Calculated properties

Vacancy-mediated migration of Fe in cubic titanium nitride TiN in Fm-3m, cubic (on the Ti sublattice, in a pair with one Ti vacancy) was studied in r2SCAN meta-GGA (remark: not checked against measurements; activation energies built on it missed their lab check), where its 3D migration barrier equals 3.16 eV and its E_saddle,max (solute hops) − E_min (solute–vacancy pair) equals 1.51 eV.
A vacancy of O next to interstitial H in InGaZnO4 in P2/m (Ga and Zn ordered in rows, charge +1, on the O site with 2 Ga at 1.88 to 2.15 Å and 2 Zn at 1.97 Å, atom: Ga with 1 H at 1.77 Å and 4 O at 1.89 to 2.09 Å, 1.8 Å from the defect) was studied in r2SCAN meta-GGA, where its Ga Bader charge q (ground state) equals 1.80 e and its Δq_Bader(Ga) relative to the pristine bulk equals -0.13 e.